Simulation summary

[GGA-PBEsol] Cs3NaAuI2Cl in Pm: θ_D from elastic constants = 81.42 K
[GGA-PBEsol] Ti3Rh3Ni2B in P-62m: θ_D from elastic constants = 513.1 K
[GGA-PBEsol] NaGeP in P6_3mc: θ_D from elastic constants = 347.2 K
[GGA-PBEsol] Ag3CuAu2Sn2 in Amm2: θ_D from elastic constants = 173.8 K